Calculated properties

1. orthorhombic AgLa2RbS4 [Cmcm]: r²SCAN+rVV10 average electron effective mass 0.94 m0
2. monoclinic C7H8Br3N [P21/c]: r²SCAN+rVV10 average electron effective mass 8.90 m0
3. Ag3PoF7 [Cm]: DFT (r2SCAN) average electron effective mass 1.80 m0
4. orthorhombic Co2CuCaF8 [Cmmm]: r²SCAN+U average electron effective mass 33.00 m0
5. tetragonal MnCs3I5 [I4/mcm]: r²SCAN+U+rVV10 average electron effective mass 5.10 m0
6. LiCrP2O7 [C2]: r²SCAN+U average electron effective mass 2.50 m0
7. hexagonal CuMg2Ca2P3 [P63/mmc]: DFT (r2SCAN) average electron effective mass 0.40 m0
8. trigonal NpAgRbCl6 [P-31c]: r²SCAN+rVV10 average electron effective mass 32.00 m0
9. tetragonal ZnBi2O4 [P42/mbc]: DFT (r2SCAN) average electron effective mass 1.80 m0
10. CeZn3As3 [Ama2]: DFT (r2SCAN) average electron effective mass 0.64 m0
11. trigonal Pu2O2CN2 [P-3m1]: DFT (r2SCAN) average electron effective mass 12.00 m0
12. Cs4GeCl6 [R-3c]: r²SCAN+rVV10 average electron effective mass 1.10 m0
13. K3NpTi2Te6 [C2/m]: r²SCAN+rVV10 average electron effective mass 0.67 m0
14. cubic thallium dodecahydro-closo-dodecaborate [Fm-3]: DFT (r2SCAN) average electron effective mass 0.92 m0
15. V4O5F7 [P1]: r²SCAN+U average electron effective mass 2.00 m0
16. rhombohedral scandium sulphate [R-3c]: DFT (r2SCAN) average electron effective mass 9.20 m0